First-principles data

SevenNet-0 (machine-learned potential) run on lanthanum yttrium lutetium oxide (La₂YLuO₆) (#156), (11-20) slab, 7.5 Å slab finished: surface energy = 0.91 J m⁻²
DFT (r2SCAN) run on cadmium zinc telluride (Cd₂ZnTe₃) (#44), (100) slab, 8.9 Å slab finished: surface energy = 0.27 J m⁻²
DFT (PBE) run on FeCo₂Ni₂ intermetallic (#12), (100) slab, 3.5 Å slab (remark: doubtful: it includes the strain energy of another functional's geometry) finished: surface energy = 2.87 J m⁻²
DFT (PBEsol) run on Mg2CdO3 (P-3m1), (10-10) surface, 10.8 Å film (remark: doubtful: it includes the strain energy of another functional's geometry) finished: surface energy = 2.63 J m⁻²
SevenNet-0 (machine-learned potential) run on (010) ordered Hf₀.₅Zr₀.₅O₂ surface (#7), 15.1 Å slab finished: surface energy = 1.49 J m⁻²
PET-OMat-S (machine-learned potential) run on barium manganese phosphide (BaMn₂P₂) (#139), (101) slab, 10.8 Å slab finished: surface energy = 1.07 J m⁻²
DFT (PBEsol) run on (11-20) C₄Si₃Ta surface (#156), 7.9 Å slab finished: surface energy = 2.30 J m⁻²
DFT (r2SCAN) run on (110) GeSiTi surface (#22), 8.4 Å slab (remark: doubtful: it includes the strain energy of another functional's geometry) finished: surface energy = 1.98 J m⁻²